Calculated properties

[PBEsol] SnCa3 in P6_3/m: near-Fermi-level density of states (DOS, window half-width ≈ 0.4 eV) = 0.441 states/eV per atom
[PBEsol] Zr3Hf4C2N5 in Cm, boron atom occupying a carbon lattice site (B_C) (next to 3 Hf and 3 Zr), 1 in 6: near-Fermi-level density of states (DOS, window half-width ≈ 0.4 eV) = 0.265 states/eV per atom
[HSE12s] AgCu8Se6 in R-3, neutral Cu vacancy (7-fold site), 30-atom cell: near-Fermi-level density of states (DOS, window half-width ≈ 0.4 eV) = 0.473 states/eV per atom
[HISS] RuYSi in P4/nmm, neutral interstitial ruthenium (Ru_i), 24-atom cell: near-Fermi-level density of states (DOS, window half-width ≈ 0.4 eV) = 0.420 states/eV per atom